Computed values

Ca2Nb2O7 (P-31m, #162) by HSE06 → calculated energy band gap 6.2 eV; vs experiment: Ca2Nb2O7 (phase not stated): band gap = 4.3 eV (powder)
SiTeS (C2/m, #12) by HSE06 → calculated energy band gap 2.5 eV
ZnAlAsSe (R3m) by HSE06 → calculated energy band gap 2.4 eV
Lu2MoO6 (C2/c, #15) by an optimally tuned hybrid with spin-orbit coupling → calculated energy band gap 4.1 eV